Simulation summary

The 96 O atoms in a-InGaZnO4 (low density, 5.53 g/cc) (defect-free, quenched sample 3) was studied in HSE06 on r2SCAN geometries (remark: such values missed their lab check; a learned potential made the glass), where its absolute oxygen-17 quadrupolar coupling C_Q averaged over all oxygen atoms equals 4.10 MHz, its mean abs(C_Q) of ¹⁷O (54 sites, O–metal CN = 3) equals 5.11 MHz and its mean abs(C_Q) of ¹⁷O (40 sites, O–metal CN = 4) equals 2.76 MHz.